When MgZnO2 [R-3m] ((0001)-plane biaxial strain: -1.5%, cell clamped out of plane) is calculated with rigid-ion Morse (force field), the minimum optical phonon frequency ω_min at the Γ point (imaginary modes negative) is 214.0 1/cm.